Compound & Space group & System & Method & Remark & Surface energy [J m-2] \\
\hline
IrNi$_{5}$Zn$_{4}$ (110) & P4/mmm, no. 123 & 7.4 Å thick & HSE06 & doubtful: it includes the strain energy of another functional's geometry & 1.8 \\
YCo4Sn2Ge4 & I-42m & (001) surface, 4.2 Å film & HSE06 & doubtful: it includes the strain energy of another functional's geometry & 1.6 \\
W$_{2}$B$_{3}$ (100) & Imm2, no. 44 & 9.1 Å thick & N12 & doubtful: it includes the strain energy of another functional's geometry & 3.9 \\
InVSe$_{2}$ (11$\bar{2}$0) & P$\bar{6}$m2, no. 187 & 6.6 Å thick & r²SCAN & - & 0.7 \\
PdAuBi$_{4}$ (010) & P2$_{1}$/c, no. 14 & 3.4 Å thick & r2SCAN+SOC & doubtful: it includes the strain energy of another functional's geometry & 0.4 \\
CoAg$_{2}$Al$_{2}$ (110) & I4mm, no. 107 & 14.6 Å thick & vdW-DF2 & doubtful: it includes the strain energy of another functional's geometry & 0.7 \\
wolframite-type GaTaO4 & P2/c & (010) surface, 16.7 Å film & PBEsol & - & 1.4 \\
SrAg$_{5}$In (100) & I$\bar{4}$m2, no. 119 & 7.2 Å thick & vdW-DF-C09 & doubtful: it includes the strain energy of another functional's geometry & 1.2 \\